Calculated properties

Crystal; Space group; Case; Theory; Result
Co2Ni2SiGe; P-6m2; -; PET-OMat-S (machine-learned potential); frequency of the lowest Γ-point optical mode (negative values denote imaginary frequencies) 100.7 cm-1
LiAgCl2; R-3m; under uniaxial strain of -1.6% in the [1-100] direction; SevenNet-l3i5 (machine-learned potential); frequency of the lowest Γ-point optical mode (negative values denote imaginary frequencies) 63.25 cm-1
ordered Sc0.5In0.5N; P4/mmm; under uniaxial strain of -1% in the [001] direction; PET-MAD-S 1.6 (machine-learned potential); frequency of the lowest Γ-point optical mode (negative values denote imaginary frequencies) 169.4 cm-1
Li2PbNSb; P4/mmm; -; PET-OMAD-S (machine-learned potential); frequency of the lowest Γ-point optical mode (negative values denote imaginary frequencies) -28.79 cm-1
YIn3N4; R-3m; lattice parameters set to YSc3N4 values; GGA-PBEsol; frequency of the lowest Γ-point optical mode (negative values denote imaginary frequencies) 98.53 cm-1
CuO; P42/mmc; under uniaxial strain of +1% in the [110] direction; AM05; frequency of the lowest Γ-point optical mode (negative values denote imaginary frequencies) 162.9 cm-1
SiC; Amm2; +1% (001) biaxial strain; non-SCC DFTB (tight binding); frequency of the lowest Γ-point optical mode (negative values denote imaginary frequencies) 249.5 cm-1
L12 Ag3Au; -; -; PET-OMat-S (machine-learned potential); frequency of the lowest Γ-point optical mode (negative values denote imaginary frequencies) 90.62 cm-1
FeCoNi2; R3m; -; MEAM (force field); frequency of the lowest Γ-point optical mode (negative values denote imaginary frequencies) 94.26 cm-1
cubic perovskite LaGaO3; -; -; GGA-PBEsol; frequency of the lowest Γ-point optical mode (negative values denote imaginary frequencies) 67.28 cm-1
Ni7Sn4; P-6m2; -; PET-OMat-S (machine-learned potential); frequency of the lowest Γ-point optical mode (negative values denote imaginary frequencies) 50.17 cm-1
WMoS2Se2; -; sheet, +1.6% uniaxial strain along a shortest lattice vector; PET-MAD-S 1.6+D3(BJ) (machine-learned potential); frequency of the lowest Γ-point optical mode (negative values denote imaginary frequencies) 119.0 cm-1
ordered Mg0.5Zn0.5Te; Pmc21; -; GGA-PBE; "frequency of the lowest Γ-point optical mode (negative values denote imaginary frequencies) 37.31 cm-1; ε∞ (isotropic average) 6.914; zero-frequency electronic refractive index (directional average) 2.630"
Ag4HfS4; I-42m; -; PET-OMAD-S (machine-learned potential); frequency of the lowest Γ-point optical mode (negative values denote imaginary frequencies) 28.71 cm-1
GeSi5; I-4m2; -1% (110) biaxial strain; PET-MAD-S 1.6 (machine-learned potential); frequency of the lowest Γ-point optical mode (negative values denote imaginary frequencies) 121.1 cm-1
chalcopyrite AgGaS2; I-42d; -; LDA; frequency of the lowest Γ-point optical mode (negative values denote imaginary frequencies) 31.11 cm-1